Simulation summary

the gadolinium aluminum tungsten oxide GdAlWO<sub>6</sub> (#7) was studied in r2SCAN+U (remark: the magnetic order is undecided), where its J<sub>s</sub> equals 0.78 T and its ferromagnetic stabilization energy relative to the lowest competing magnetic order equals 0.0 meV per magnetic atom.
the holmium thulium oxide HoTm<sub>3</sub>O<sub>6</sub> (#148) was studied in PBE, where its ΔH<sub>f</sub> equals -3.60 eV/atom.
the Mn-Cu compound MnCu (#123) was studied in r2SCAN, where its maximum local magnetic moment equals 3.92 μ_B, its J<sub>s</sub> equals 0.00 T, its magnitude of the spin polarisation P at the Fermi energy equals 0.0 % and its ferromagnetic stabilization energy relative to the lowest competing magnetic order equals -20 meV per magnetic atom.
Within r2SCAN, the zirconium rhodium silicide ZrRhSi (#62) is found to have a volumetric mass density of 7.69 g/cm^3, an energy of cohesion of 6.43 eV/atom and an electronic density of states at the Fermi level N(E<sub>F</sub>) of 0.61 per eV per atom.
FeReN2 (P63/mmc) was studied in r2SCAN, where its ΔH<sub>f</sub> equals 0.03 eV/atom.
Within r2SCAN, the magnesium rhodium arsenide MgRh<sub>4</sub>As<sub>2</sub> (#136) is found to have a volumetric mass density of 8.83 g/cm^3, an energy of cohesion of 4.61 eV/atom and an electronic density of states at the Fermi level N(E<sub>F</sub>) of 0.42 per eV per atom.
Within HSE06, CaZn(CO3)2 (R-3) is found to have a calculated direct band gap of 7.15 eV.
the magnesium molybdenum oxide Mg<sub>3</sub>MoO<sub>6</sub> (#146) was studied in r2SCAN, where its volume per atom equals 10.5 A^3/atom.
Within r2SCAN+rVV10, CrIMnTe<sub>2</sub> (#62) is found to have a ΔH<sub>f</sub> of -0.50 eV/atom.
the lithium manganese phosphide LiMnP (#62) was studied in r2SCAN+rVV10, where its maximum local magnetic moment equals 3.65 μ_B, its J<sub>s</sub> equals 0.00 T and its ferromagnetic stabilization energy relative to the lowest competing magnetic order equals -455 meV per magnetic atom.
Within PBE, the lutetium tantalum boride LuTa<sub>3</sub>B<sub>6</sub> (#38) is found to have a net spin moment of 0.00 Bohr magnetons per atom.
Within r2SCAN, the Zr-Ru-Zn compound Zr<sub>6</sub>RuZn<sub>2</sub> (#189) is found to have a volumetric mass density of 7.11 g/cm^3, an energy relative to competing phases of 56 meV atom⁻¹, an energy of cohesion of 5.07 eV/atom and an electronic density of states at the Fermi level N(E<sub>F</sub>) of 1.28 per eV per atom.
Within r2SCAN+rVV10, NaPbBiTe3 (Imm2) is found to have a volume per atom of 32.8 A^3/atom.
the barium uranium nitride Ba<sub>3</sub>UN<sub>4</sub> (#42) was studied in r2SCAN+rVV10, where its volume per atom equals 20.5 A^3/atom.
NaCa<sub>2</sub>CmSe<sub>4</sub> (#139) was studied in r2SCAN, where its volumetric mass density equals 5.28 g/cm^3, its energy relative to competing phases equals 12 meV atom⁻¹ and its energy of cohesion equals 4.49 eV/atom.
Within HSE06, SrMnP2 (Amm2) is found to have an E<sub>g</sub> (HSE06) of 0.58 eV.